{"compound": "Na6Au2O", "space_group": "Fm-3m", "method": "DFT (r2SCAN)", "Bader partial charge averaged over Na sites [e]": 0.78, "Bader partial charge averaged over Au sites [e]": -1.35, "Bader partial charge averaged over O sites [e]": -1.56}
{"compound": "C10H8BrN", "space_group": "P21/c", "method": "r2SCAN+rVV10", "atomic volume [Å^3/atom]": 10.1}
{"compound": "C12H13N5O2", "space_group": "P-1", "method": "hybrid DFT (HSE06)", "calculated E_gap [eV]": 2.76}
{"compound": "Sr2RhCu2", "space_group": "Immm", "method": "DFT (r2SCAN)", "plasma frequency ω_p [eV]": 3.94, "square root of the mean-square Fermi velocity [×10⁵ m/s]": 5.55, "ρ_0λ product [×10⁻¹⁶ Ω m²]": 18.3, "minimum plasma frequency [eV]": 2.68, "ω_p,max [eV]": 5.28, "ρλ product along the best axis [×10⁻¹⁶ Ω m²]": 10.7}